[DD-r²SCAN] β-silicon nitride, zirconium dopant on a silicon site, net spin 1 μB at charge -1 and 0 μB at charge -2: (1-/2-) charge transition level above the VBM = 5.81 eV, (1-/2-) charge transition level below the CBM = 1.14 eV
[r²SCAN with HSE06 band edges] HfSiO4 (hafnium silicate) (space group I41/amd), sulfur dopant on an oxygen site (remark: a charge may not be stable; the host's gap may be too narrow; the carriers probably lie mostly on the host's atoms): (1+/0) charge transition level above the VBM = 1.67 eV, (1+/0) charge transition level below the CBM = 5.57 eV
[DD-r²SCAN] alpha-quartz silica (space group P3221), phosphorus dopant on an oxygen site, in its lowest form at each charge (remark: the spin is unsure; not checked against measurements): (1+/0) charge transition level above the VBM = 3.99 eV, ∂(ε(+1/0) − E_VBM)/∂P = 30 meV/GPa, pressure coefficient of the (+1/0) transition level relative to the conduction band, as depth below the CBM = 99 meV/GPa
[r²SCAN with HSE06 band edges] tausonite (strontium titanate), magnesium dopant on a strontium site (remark: the carriers may be the host's own; a charge may not be stable; the host's gap is unsure; the carriers probably lie mostly on the host's atoms): (2+/0) charge transition level above the VBM = 0.69 eV, (2+/0) charge transition level below the CBM = 2.65 eV
[DD-r²SCAN] InGaZnO4 (IGZO) (space group P2/m), silicon–vacancy complex (Si(Ga)–V(O)), with its cations ordered, on the O site with 1 Ga + 3 In neighbours at a mean 2.15 Å, net spin 1 μB at charge +2 and 0 μB at charge +1, in a metastable form at charge +1 (remark: one charge is never the lowest (negative U); the pair isn't bound at some charges): (2+/1+) charge transition level above the VBM = 3.32 eV, (2+/1+) charge transition level below the CBM = 0.76 eV
[DD-RSH-CAM] cubic yttrium oxide (space group Ia-3), interstitial arsenic atom (remark: a lower state may be missing; an unsure finite-size correction; the host's gap may be too wide; this method missed its lab check): (5+/3+) charge transition level above the VBM = 2.34 eV, (5+/3+) charge transition level below the CBM = 4.75 eV
[HSE06] w-aluminum nitride, manganese dopant on an aluminum site (remark: less sure for a partly filled d or f shell; the host's gap may be too narrow; this method missed its lab check): (2+/1+) charge transition level above the VBM = 0.72 eV, (2+/1+) charge transition level below the CBM = 4.88 eV, (1+/0) charge transition level above the VBM = 1.30 eV, (1+/0) charge transition level below the CBM = 4.29 eV, (0/1-) charge transition level above the VBM = 2.29 eV, (0/1-) charge transition level below the CBM = 3.31 eV [experiment: AlN (P63mc): defect level above the valence band 2.6 eV (for Mn, deep acceptor, photoionization absorption bands)]
[G0W0 from r²SCAN + r²SCAN relaxation energies] ZrO2 (space group P42/nmc), Li on Zr's site (remark: the host's gap may be too narrow; the carriers probably lie mostly on the host's atoms; not converged with the cell's size; not checked against measurements): (1-/3-) charge transition level above the VBM = 1.68 eV